Calculated properties

## short-circuited Pt(111)/Hf0.5Zr0.5O2(111)/Pt(111) capacitor with the film in the ferroelectric Pca2_1 phase, 6 cation planes thick, ordered alloy, fcc Pt strained to fit the film, abrupt single-domain model, polarization counted from cubic fluorite, with La in place of all the outermost cations and 1/2 O removed for each outermost cation at its top interface, at the top electrode
PBEsol on r2SCAN+rVV10 geometries results
remark: the same calculation in r2SCAN+rVV10 missed its lab check; an electrode reconstructed; includes any change in the interface's bonding
change in the electron barrier on polarization switching (pointing away from the electrode minus toward it): 0.35 eV

## monoclinic hafnium dioxide, W(Hf)–Sn(Hf) center, charge +1, spin 1/2, about C1 symmetry, nucleus: O with 1 W at 1.93 Å and 2 Hf at 2.17 Å, 1.93 Å from the atom with the most spin
r2SCAN on HSE06 geometries results
net spin on the atom (in its Voronoi cell): 0.034 electrons

## CH3CHC adsorbed on Ir(100)
rev-vdW-DF2 results
shortest bond from adsorbate C to surface Ir: 2.15 Å
longest C-C bond length within the adsorbate: 1.50 Å
C-H bond length within the adsorbate: 1.10 Å

## HZO (Pc), v(O)–Al(Zr) center, polar orthorhombic phase, Hf and Zr in alternate (001) planes, charge 0, spin 1/2, on the O site with 2 Hf and 2 Zr at a mean 2.19 Å, about C1 symmetry, nucleus: Hf with 6 O at 2.03 to 2.23 Å, 3.52 Å from the atom with the most spin
r2SCAN on HSE06 geometries results
net spin on the atom (in its Voronoi cell): 0.185 electrons

## otherwise H-covered Ge(001)-2×1, reaction Sb(CH3)3(g) → Sb(CH3)2* + CH3* (dissociative adsorption) at the two atoms of one dimer (bare Ge and bare Ge), 2.56 nm² cell
r2SCAN+rVV10 results
zero-point correction to the activation barrier (from the adsorbed state): -0.05 eV
zero-point correction to the transition-state energy (relative to the separated reactants): 0.01 eV
zero-point correction to the adsorption energy before reaction: 0.05 eV

## elementary step CH3CH2I* → CH3CHI* + H* on CH2CHCHCH2-covered Ru(0001) with 2.0 preadsorbed CH2CHCHCH2 per nm², surface cell area 1.02 nm²
harmonic transition-state theory on r2SCAN+rVV10//rev-vdW-DF2 results
remark: the same calculation in rev-vdW-DF2 missed its lab check on clean surfaces' barriers; any barrier to entering the layer is left out; only an estimate, as no saddle converged; further bonds break past the saddle
log10 of the reaction probability per collision from the gas (300 °C, if the layer doesn't block it): -3.1

## monoclinic ZrO2 (P21/c), Pt on Zr's site, net spin 1 μB at charge -3 and 0 μB at charge -4, in a metastable form at charge -3
DD-r2SCAN results
remark: it has rearranged away from the named sites; one charge is never the lowest (negative U)
mass-weighted displacement ΔQ between the charge states (-3/-4): 4.93 amu^½ Å
largest displacement of an atom between the charge states (-3/-4): 0.33 Å

## a-InGaO (In:Ga = 1:5), O atom (bonded to 3 Ga; 3.67 Å from the defect) at an O vacancy (charge 0; the missing O was bonded to 2 In and 2 Ga; nearest metals Ga at 1.0 Å, Ga at 2.2 Å, In at 2.2 Å, In at 2.8 Å and Ga at 3.2 Å)
HSE06 on r2SCAN geometries results
remark: such values missed their lab check; a learned potential made the glass
quadrupole coupling C_Q of ¹⁷O: 4.58 MHz

## thermal bis(ethylbenzene)molybdenum + O3 + H2 three-pulse ALD cycle depositing Mo on Mo(111), doses: 10 Pa for 2 s then 100 Pa for 10 s then 100 Pa for 10 s, with 5 s purges, PhEt: ethylbenzene
a mean-field microkinetic model on RPBE//rev-vdW-DF2 (worse than guessing on published processes) results
remark: this model missed its lab check; the precursor already loosens a ligand as it lands; the model has no sink for the precursor's carbon, so any that stays limits growth; saturation is unsure, as dense layers rebuild the surface; no growth of Mo, with solid Mo4O11 favoured; that may be false, as this functional puts deposition too far uphill; the outcome rests on a by-product's vapour pressure, which is very unsure
net Mo growth per cycle (300 °C): -0.10 atoms/nm²

## MeOH adsorbed on AlN(10-10), with one NH2 on each top Al and one H on each top N, non-dissociative adsorption, θ = 1.08 nm⁻²
r2SCAN+rVV10 results
shortest hydrogen bond (O-H···N, from the adsorbate's H to the acceptor): 1.68 Å
largest change in O-H bond length on adsorption: 0.056 Å
largest change in C-H bond length on adsorption: 0.009 Å
largest change in C-O bond length on adsorption: -0.007 Å

## alpha-Al2O3 (R-3c), Si on Al's site next to Zn on Al's site, charge -1, spin 1/2, about C1 symmetry, nucleus: O with 3 Al at 1.80 to 1.92 Å, 2.32 Å from the atom with the most spin
hybrid DFT (HSE06) results
remark: this charge is never the stable one
net p spin on the atom (in its PAW sphere): 0.050 electrons

## gallium(III) nitride, Sn(Ga)–Al(Ga) center, charge +1, atom: N with 1 Al at 1.91 Å, 2 Ga at 1.98 Å and 1 Sn at 2.05 Å, 1.9 Å from the defect
DFT (r2SCAN) results
Bader charge of N (ground state): -1.77 e
change in the Bader charge of N (from the perfect crystal): -0.16 e

## an N vacancy near the interface of Si2N2O on Si(001), 0.2 Å into the Si from interface 1
hybrid DFT (HSE06) results
remark: one site in one model; the defect moves or rebonds away from this site; this method missed its lab check
transition level above valence band of Si (+1/0): 0.65 eV

## perovskite BaZrO3 supercell of 8 formula units with 2 Zr replaced by Sc and 1 O removed, minimum-energy configuration among those examined, no residual stress, sp. gr. P4/mmm
r2SCAN+rVV10 results
remark: not checked against measurements; its symmetry isn't settled
share of O in the valence band edge: 0.99
share of Sc in the conduction band edge: 0.42
share of O in the conduction band edge: 0.32
share of Ba in the conduction band edge: 0.23

## clean MgO(100), surface Mg atom (bonded to 3 O, and to C of the adsorbate; 0.5 Å above the adsorbate-free surface's top heavy atom) beside the adsorbed product of the step AlMe3 → AlMe2* + Me*, adsorbed at an areal density of 0.71/nm²
HSE06 ΔSCF on r2SCAN+rVV10 geometries results
remark: its lab check passed, but had no case like this; its calibration, in a metal, may not carry over; the product may have lower forms
core-level Mg 2p3/2 binding energy (from the vacuum level of the adsorbate-free surface, calibrated to one measured line): 53.04 eV

## α-quartz silicon dioxide (P3221), v(Si)–P(Si) center, total magnetic moment 1 μB for q = -2 and 0 μB for q = -3, metastable configuration at q = -3
DD-r2SCAN results
remark: one charge is never the lowest (negative U); an unsure charge correction
transition level above valence band (-2/-3): 7.15 eV
transition level below conduction band (-2/-3): 3.43 eV

## a-LaAlO3, reaction La-O + HBr → La-Br + H-O of one molecule with one La-O bond, for one 2.79 Å bond chosen for a low-energy transition state, attacked La bonded to 6 O, leaving O bonded to 4 La at 87°, 127° and 130° to that bond
r2SCAN+rVV10 results
remark: a learned potential made the glass; other bonds change too; the molecule falls apart with no barrier; the attacked bond doesn't fully break
zero-point correction to the reaction energy (from the free gas and the empty glass): 0.16 eV

## gaseous In(allyl)Me2, name: (allyl)dimethylindium
binary-encounter-Bethe (BEB) theory on G0W0 levels//ωB97X-D3(BJ) results
remark: not checked against measurements
total electron-impact ionization cross section at 70 eV: 19.7 Å²
total electron-impact ionization cross section at 100 eV: 19.0 Å²
total electron-impact ionization cross section at 200 eV: 15.1 Å²
total electron-impact ionization cross section at 500 eV: 8.93 Å²
total electron-impact ionization cross section at 1000 eV: 5.44 Å²

## amorphous Si3N4 with 4.3 NH2 and 4.3 NH per nm², etch step (*N)3Si(NH2) + HCl(g) → (*N)2SiCl(NH2) + *NH (HCl breaking the Si-N back bond), Si site with initial Si–N bond lengths of 1.73, 1.73, 1.79 and 1.79 Å, cell area 1.16 nm²
rev-vdW-DF2//r2SCAN+rVV10 results
remark: not checked against measurements; one patch of a glass that a learned potential made; one site of one small amorphous model; the surface is metastable, as it has a lower form
reaction energy (from the separated reactants to the product, at the best site found): -1.30 eV

## scandium-doped Hf0.5Zr0.5O2 in the polar Pca2_1 phase, Sc on 12.5% of cation sites with compensating V_O on 3.12% of O sites, (001) thin film, in-plane biaxial strain -2%, one Hf14Zr14Sc4O62 quasirandom supercell, homogeneous ferroelectric switching along the polar/spacer layer-exchange path
r2SCAN+rVV10 results
remark: the polar phase is strongly distorted
mean travel of the anions relative to the cations: 0.428 Å
effective charge of an anion over its travel: -2.05 e

## tantalum metal (Im-3m), Zn randomly substituted for Ta, 12.0 defects per 100 lattice sites, static lattice, directionally averaged
r2SCAN + Kubo-Greenwood on PBEsol geometries results
residual resistivity: 60.2 μΩ cm
residual resistivity per defect concentration: 5.0 μΩ cm per % of sites

## CH3OH adsorbed on the Rh(111) surface with 1.9 preadsorbed Cp ligands per nm², surface cell area 1.57 nm²
rev-vdW-DF2 results
longest C-H bond length within the adsorbate: 1.11 Å
C-O bond length within the adsorbate: 1.43 Å
O-H bond length within the adsorbate: 0.99 Å

## O vacancy near the Al2O3/In-terminated InP(001) interface, 5.8 Å into the amorphous Al2O3 from interface 1, the upper cation-terminated (001) face of InP against Al2O3, total charge +1, reaction: H in the O vacancy → the vacancy + H on a nearby anion
DFT (r2SCAN) results
remark: one path at one site in one model; the products have a lower arrangement; not checked against measurements
reverse barrier: 0.07 eV
reaction energy (final less initial state): 2.31 eV

## substitutional Mg on the Sc site at the Σ5 (310)[001] symmetric tilt grain boundary in L1₂-ordered Al3Sc, area per solute atom of 1.06 nm²
DFT (r2SCAN) results
remark: not checked against measurements
segregation energy from a substitutional site in bulk Al3Sc (negative if bound) (most stable site): -0.99 eV